4H-SiC, F_i, energetically preferred configuration in each charge state by r2SCAN (remark: not checked against measurements) -> charge-state +1 relaxation volume, Fermi level pinned to the valence band edge 10.3 Å³, defect relaxation volume in charge state +1 at E_F = E_CBM 10.6 Å³, rate of change of the formation energy with equibiaxial tensile strain in (001), charge +1, Fermi level at the top of the valence band -93 meV/%, strain sensitivity of the defect formation energy under [100] uniaxial tensile stress, signed minimum over orientations (q = +1, Fermi level at VBM) -39 meV/%, maximum strain derivative of the defect formation energy over orientations, uniaxial tension along [100], charge state +1, Fermi level at the VBM -33 meV/%
m-HfO2, F_O, energetically preferred configuration in each charge state by HSE06 (remark: not checked against measurements) -> charge-state +1 relaxation volume, Fermi level pinned to the valence band edge 0.2 Å³, defect relaxation volume in charge state +1 at E_F = E_CBM 0.3 Å³, rate of change of the formation energy with equibiaxial tensile strain in (001), charge +1, Fermi level at the top of the valence band 15 meV/%, linear coefficient of E_f(ε) for uniaxial stress in the [100] direction, ε > 0 in tension, charge state +1, ε_F at the VBM 28 meV/%
wurtzite AlN [P63mc], Sc on Al's site next to a vacancy of Al, in the lowest form on its migration path by r2SCAN (remark: a rival form or path lies close; not checked against measurements) -> charge-state -3 relaxation volume, Fermi level pinned to the valence band edge 11.9 Å³, defect relaxation volume in charge state -3 at E_F = E_CBM -8.3 Å³
diamond cubic Si, (B_Si + V_Si) complex, energetically preferred configuration in each charge state by DD-r²SCAN (remark: the spin is unsure) -> charge-state -1 relaxation volume, Fermi level pinned to the valence band edge -20.5 Å³, defect relaxation volume in charge state -1 at E_F = E_CBM -17.8 Å³, rate of change of the formation energy with equibiaxial tensile strain in (001), charge -1, Fermi level at the top of the valence band 160 meV/%, strain sensitivity of the defect formation energy under [110] uniaxial tensile stress, signed minimum over orientations (q = -1, Fermi level at VBM) 52 meV/%, maximum strain derivative of the defect formation energy over orientations, uniaxial tension along [110], charge state -1, Fermi level at the VBM 98 meV/%
alpha-GaN, Li_Ga, energetically preferred configuration in each charge state by DD-r²SCAN (remark: not checked against measurements) -> relaxation volume in charge state 0 3.6 Å³, dE_f/dε for biaxial strain in the (001) plane, tension positive, q = 0 -93 meV/%, strain sensitivity of the defect formation energy under [100] uniaxial tensile stress, signed minimum over orientations (q = 0) -55 meV/%, rate of change of the formation energy with uniaxial-stress tensile strain along [100], q = 0, highest value over orientations -19 meV/%
InGaZnO4 [P2/m, monoclinic], V_O, ordered cation distribution, stable (not metastable) configuration for each charge state by HSE06 (remark: not checked against measurements) -> charge-state +2 relaxation volume, Fermi level pinned to the valence band edge 9.0 Å³, defect relaxation volume in charge state +2 at E_F = E_CBM 16.4 Å³, rate of change of the formation energy with equibiaxial tensile strain in (001), charge +2, Fermi level at the top of the valence band 118 meV/%, linear coefficient of E_f(ε) for uniaxial stress in the [100] direction, ε > 0 in tension, charge state +2, ε_F at the VBM 3 meV/%
zinc-blende InP, Cu_i, ground-state configuration along the migration path by r2SCAN (remark: this method missed its lab check) -> charge-state +1 relaxation volume, Fermi level pinned to the valence band edge 9.1 Å³, defect relaxation volume in charge state +1 at E_F = E_CBM 22.8 Å³